Simulation summary

- ordered NbAs$_{0.625}$P$_{0.375}$ (space group P1, No. 1): GGA-PBEsol (remark: doubtful: it includes the strain energy of another functional's geometry) mixing energy relative to NbP and NbAs in the I41md structure 12.74 meV/atom
- ordered NbAs$_{0.875}$P$_{0.125}$ (space group P1, No. 1): GGA-PBE mixing energy relative to NbP and NbAs in the I41md structure 3.815 meV/atom
- ordered NbAs$_{0.5}$P$_{0.5}$ (space group Pc, No. 7): GGA-PBE mixing energy relative to NbP and NbAs in the I41md structure 18.03 meV/atom